## Sc,P co-doped antipolar orthorhombic Pbca HfO2 with 9.38% Sc and 9.38% P on the cation sites, zero stress, one Hf26Sc3P3O64 special quasirandom structure (SQS)
HSE06 on r2SCAN+rVV10 geometries results
remark: not checked against measurements
energy relative to the polar orthorhombic Pca2_1 phase: 15.5 meV per formula unit

## antipolar orthorhombic (Pbca) Hf0.25Zr0.75O2 with Gd on 12.5% of the cation sites and compensating vacancies on 3.12% of the O sites, stress-free, one quasi-random Zr21Hf7Gd4O62 cell
r2SCAN+rVV10 results
remark: not checked against measurements; the polar phase is strongly distorted; a more distorted form of the stress-free polar phase is lower
energy relative to the polar orthorhombic Pca2_1 phase: -22.7 meV per formula unit

## HfO2 in the orthorhombic Pbcn structure with 3.12% Mg and 3.12% W substitution on the cation sublattice, zero stress, one Hf30MgWO64 special quasirandom structure (SQS)
PBEsol results
remark: not checked against measurements
energy relative to the polar orthorhombic Pca2_1 phase: 45.2 meV per formula unit

## antipolar orthorhombic (Pbca) Hf0.5Zr0.5O2 with Sc on 9.38% of the cation sites and P on 9.38% of the cation sites, stress-free, one quasi-random Hf13Zr13Sc3P3O64 cell
PBEsol results
remark: not checked against measurements
energy relative to the polar orthorhombic Pca2_1 phase: 49.7 meV per formula unit

## Na-substituted Pbca ZrO2 (antipolar orthorhombic), Na/(all cations) = 6.25%, compensating O vacancy site fraction = 4.69%, zero stress, one Zr30Na2O61 special quasirandom structure (SQS)
LDA results
remark: not checked against measurements
energy relative to the polar orthorhombic Pca2_1 phase: -23.4 meV per formula unit

## non-polar orthorhombic (Pbcn) HfO2 with Mg on 3.12% of the cation sites, compensating vacancies on 1.56% of the O sites and uncompensated vacancies on 1.56% of the O sites, stress-free, one quasi-random Hf31MgO62 cell
PBEsol results
remark: not checked against measurements
energy relative to the polar orthorhombic Pca2_1 phase: 84.5 meV per formula unit

## antipolar Pbca phase of ZrO2 with 6.25% cation-site Y and 3.12% anion-site H substitution, zero stress, one Zr30Y2O62H2 special quasirandom structure (SQS)
r²SCAN results
remark: not checked against measurements
energy relative to the polar orthorhombic Pca2_1 phase: -6.4 meV per formula unit

## antipolar Pbca phase of HfO2 with 12.5% cation-site Gd and 6.25% anion-site F substitution, zero stress, one Hf28Gd4O60F4 special quasirandom structure (SQS)
LDA results
remark: not checked against measurements
energy relative to the polar orthorhombic Pca2_1 phase: -12.5 meV per formula unit

## antipolar orthorhombic (Pbca) HfO2 with Sc on 9.38% of the cation sites and V on 9.38% of the cation sites, stress-free, one quasi-random Hf26Sc3V3O64 cell
r2SCAN+rVV10 results
remark: not checked against measurements
energy relative to the polar orthorhombic Pca2_1 phase: 5.8 meV per formula unit

## P21/c Hf0.5Zr0.5O2 with 6.25% of the cations replaced by Sr and 6.25% by W, zero stress, one Hf14Zr14Sr2W2O64 special quasirandom structure (SQS)
r²SCAN results
remark: not checked against measurements
energy relative to the polar orthorhombic Pca2_1 phase: -35.1 meV per formula unit

## monoclinic (P21/c) Hf0.5Zr0.5O2 with La on 3.12% of the cation sites and P on 3.12% of the cation sites, stress-free, one quasi-random Hf15Zr15LaPO64 cell
r²SCAN results
remark: not checked against measurements
energy relative to the polar orthorhombic Pca2_1 phase: -31.7 meV per formula unit

## monoclinic (P21/c) Hf0.5Zr0.5O2 with Sr on 3.12% of the cation sites, compensating vacancies on 1.56% of the O sites and uncompensated vacancies on 1.56% of the O sites, stress-free, one quasi-random Zr16Hf15SrO62 cell
r2SCAN+rVV10 results
remark: not checked against measurements
energy relative to the polar orthorhombic Pca2_1 phase: -22.3 meV per formula unit

## P21/c HfO2 with 6.25% of the cations replaced by Mg and 6.25% by W, zero stress, one Hf28Mg2W2O64 special quasirandom structure (SQS)
r²SCAN results
remark: not checked against measurements
energy relative to the polar orthorhombic Pca2_1 phase: -55.0 meV per formula unit

## monoclinic ZrO2:Al (P21/c), 12.5% cation-site substitution, compensating V_O on 3.12% of the O sites, dopants clustered on neighbouring sites, Zr28Al4O62 supercell, zero stress
LDA results
remark: not checked against measurements
energy relative to the polar orthorhombic Pca2_1 phase: -25.3 meV per formula unit

## HfO2, tetragonal, S.G. P42/nmc, cation sites 9.38% La and 9.38% V, zero stress, one Hf26La3V3O64 special quasirandom structure (SQS)
PBEsol results
remark: the same calculation in r2SCAN+rVV10 missed its lab check; the polar phase is strongly distorted; the tetragonal cell is distorted, and is tetragonal only on average
energy relative to the polar orthorhombic Pca2_1 phase: -22.7 meV per formula unit

## P21/c ZrO2 with 6.25% of the cations replaced by Zn and 6.25% by W, zero stress, one Zr28Zn2W2O64 special quasirandom structure (SQS)
r2SCAN+rVV10 results
remark: not checked against measurements
energy relative to the polar orthorhombic Pca2_1 phase: -28.5 meV per formula unit

## Eu-doped orthorhombic Pbcn HfO2 with 6.25% of cation sites doped and charge-compensating O vacancies on 1.56% of O sites, zero stress, one Hf30Eu2O63 special quasirandom structure (SQS)
r2SCAN+rVV10 results
remark: not checked against measurements
energy relative to the polar orthorhombic Pca2_1 phase: 85.7 meV per formula unit

## antipolar Pbca Hf0.5Zr0.5O2 co-doped with 6.25% Al and 6.25% Gd on the cation sublattice and charge-compensated by 3.12% vacancies on the O sublattice, zero stress, one Hf14Zr14Al2Gd2O62 special quasirandom structure (SQS)
LDA results
remark: not checked against measurements
energy relative to the polar orthorhombic Pca2_1 phase: -18.1 meV per formula unit

## Al,V co-doped antipolar orthorhombic Pbca HfO2 with 6.25% Al and 6.25% V on the cation sites, zero stress, one Hf28Al2V2O64 special quasirandom structure (SQS)
LDA results
remark: not checked against measurements
energy relative to the polar orthorhombic Pca2_1 phase: 0.7 meV per formula unit

## centrosymmetric tetragonal P42/nmc Hf0.5Zr0.5O2 with S on 1.56% of the anion positions, zero stress, one Hf16Zr16O63S special quasirandom structure (SQS)
HSE06 on r2SCAN+rVV10 geometries results
remark: the same calculation in r2SCAN+rVV10 missed its lab check
energy relative to the polar orthorhombic Pca2_1 phase: 52.5 meV per formula unit

## dual cation-doped m-Hf0.5Zr0.5O2 (P21/c) with Al on 6.25% and Ti on 3.12% of cation sites and charge-compensating vacancies on 1.56% of O sites, zero stress, one Zr15Hf14Al2TiO63 special quasirandom structure (SQS)
LDA results
remark: not checked against measurements
energy relative to the polar orthorhombic Pca2_1 phase: -33.2 meV per formula unit

## Sc,P co-doped antipolar orthorhombic Pbca Hf0.5Zr0.5O2 with 3.12% Sc and 3.12% P on the cation sites, zero stress, one Hf15Zr15ScPO64 special quasirandom structure (SQS)
HSE06 on r2SCAN+rVV10 geometries results
remark: not checked against measurements
energy relative to the polar orthorhombic Pca2_1 phase: 1.4 meV per formula unit

## monoclinic (P21/c) ZrO2 with N on 1.56% of the anion sites and H on 1.56% of the anion sites, Zr32O62NH supercell, zero stress
LDA results
remark: not checked against measurements
energy relative to the polar orthorhombic Pca2_1 phase: -46.3 meV per formula unit

## HfO2 in the orthorhombic Pbcn structure with 3.12% Ba and 3.12% W substitution on the cation sublattice, zero stress, one Hf30BaWO64 special quasirandom structure (SQS)
r²SCAN results
remark: not checked against measurements
energy relative to the polar orthorhombic Pca2_1 phase: -10.7 meV per formula unit